TASK on r²SCAN+rVV10 geometries predicts that N-substituted 2H-MoS2 (P63/mmc, 1.56% of S replaced, N_N = 5.8×10²⁰ cm⁻³) (bulk layered structure, periodically repeated neutral impurities, r2SCAN+rVV10 lattice of the pure host, spin-orbit coupling not included) (remark: not checked against measurements; the mass is rough, as the band is strongly mixed) has a band velocity at the Fermi surface normalized to the undoped band's (corrected for the dopant array's band folding) of 0.84.
r2SCAN predicts that Zn2SnO4 (P4122) containing 7.7×10²⁰ cm⁻³ substitutional Ta on Sn sites (6.25% site fraction) (periodic neutral impurities, r2SCAN lattice of the undoped host, spin-orbit coupling neglected) (remark: not checked against measurements) has a band velocity at the Fermi surface normalized to the undoped band's (corrected for the dopant array's band folding) of 0.98, a spectral weight retained by the unfolded band at E_F of 98 %, a Ta-derived fraction of the band at the Fermi level E_F of 0.6 % and a projection of the pristine host band onto the atom the dopant replaces, at the Fermi surface of 1.3 %.
LAK on r²SCAN geometries predicts that MgZnO2 (Pmc2₁) with Al replacing 3.12% of the Mg atoms, a dopant density of 6.6×10²⁰ cm⁻³ (non-SOC calculation, ordered alloy host at its undoped r2SCAN lattice constants, periodic neutral impurity array) (remark: not checked against measurements) has a band velocity at the Fermi surface normalized to the undoped band's (corrected for the dopant array's band folding) of 1, a spectral weight retained by the unfolded band at E_F of 99 %, an Al-derived fraction of the band at the Fermi level E_F of 0.7 % and a projection of the pristine host band onto the atom the dopant replaces, at the Fermi surface of 0.3 %.
r2SCAN gives selenium-doped c-BN (F-43m) (Se on 3.12% of N sites, 2.7×10²¹ Se atoms per cm³) (periodic neutral impurities, r2SCAN lattice of the undoped host, spin-orbit coupling neglected) (remark: not checked against measurements) a band velocity at the Fermi surface normalized to the undoped band's (corrected for the dopant array's band folding) of 0.98, a spectral weight retained by the unfolded band at E_F of 85 %, a Se-derived fraction of the band at the Fermi level E_F of 6.2 % and a projection of the pristine host band onto the atom the dopant replaces, at the Fermi surface of 1.2 %.
r2SCAN gives chlorine-doped ZnSe (F-43m) with a dopant concentration of 6.9×10²⁰ atoms/cm³ (3.12% of the selenium replaced) (periodic neutral impurities, r2SCAN lattice of the undoped host, spin-orbit coupling neglected) (remark: not checked against measurements) a band velocity at the Fermi surface normalized to the undoped band's (corrected for the dopant array's band folding) of 0.97, a spectral weight retained by the unfolded band at E_F of 92 %, a Cl-derived fraction of the band at the Fermi level E_F of 2.8 % and a projection of the pristine host band onto the atom the dopant replaces, at the Fermi surface of 1.7 %.
r2SCAN gives AlAs (F-43m) with C on 6.25% of the As sites (1.4×10²¹ cm⁻³) (periodic array of neutral dopants, at the undoped r2SCAN lattice, no spin-orbit coupling) (remark: not checked against measurements) a band velocity at the Fermi surface normalized to the undoped band's (corrected for the dopant array's band folding) of 0.99, a spectral weight retained by the unfolded band at E_F of 88 %, a C-derived fraction of the band at the Fermi level E_F of 1.6 % and a projection of the pristine host band onto the atom the dopant replaces, at the Fermi surface of 5.1 %.
TASK on r²SCAN geometries gives InGaZnO4 (R3m) with Sb on 6.25% of the Ga sites (7.7×10²⁰ cm⁻³) (crystal with Ga and Zn in separate layers, periodic array of neutral dopants, at the undoped r2SCAN lattice, site symmetry 3m, no spin-orbit coupling) (remark: not checked against measurements; another form is close in energy, and other methods may prefer it) a doped-to-undoped conduction band velocity ratio at the filling level for one electron per dopant, corrected for supercell band folding of 0.92, a conduction-band spectral weight after unfolding, at the energy one electron per impurity atom would reach of 82 %, a site-projected CB weight on Sb (at the filling level for 1 electron/dopant) of 2.8 % and a host CB weight on the substitution site before doping (at E_F for one electron per dopant) of 1.1 %.
r2SCAN gives Si3Ge (space group P-4m2) in which As replaces 1.04% of the Si atoms (3.8×10²⁰ cm⁻³) (ordered alloy, periodic neutral dopants, site beside 2 Si and 2 Ge, undoped r2SCAN lattice, site symmetry mm2, no SOC) (remark: not checked against measurements; another form is close in energy, and other methods may prefer it) a band velocity at the Fermi surface normalized to the undoped band's (corrected for the dopant array's band folding) of 0.98, a spectral weight retained by the unfolded band at E_F of 94 %, an As-derived fraction of the band at the Fermi level E_F of 2.8 % and a projection of the pristine host band onto the atom the dopant replaces, at the Fermi surface of 0.7 %.
r2SCAN gives hexagonal GaN (P63mc) with Ti substituting for 2.78% of the Ga atoms (1.2×10²¹ cm⁻³) (periodic array of neutral dopants, undoped r2SCAN lattice, site symmetry m, no SOC) (remark: not checked against measurements; another form is close in energy, and other methods may prefer it; dopant states pin the Fermi level, so the carrier count is an estimate) a band velocity relative to the undoped band's (corrected for the array's band folding, conduction band, at the level that 0.5 electrons per dopant would reach) of 0.96, a spectral weight kept by the unfolded band (conduction band, at the level that 0.5 electrons per dopant would reach) of 94 %, a share of the band on Ti (conduction band, at the level that 0.5 electrons per dopant would reach) of 4.1 % and a share of the band on the replaced atom before doping (conduction band, at the level that 0.5 electrons per dopant would reach) of 1.0 %.